First-principles data

Task: estimate the DFT (r2SCAN) result for Ba2Au2In (space group Cmmm, #65).
Answer: dip position in the reflection spectrum 550 nm and reflectance at the dip 38 %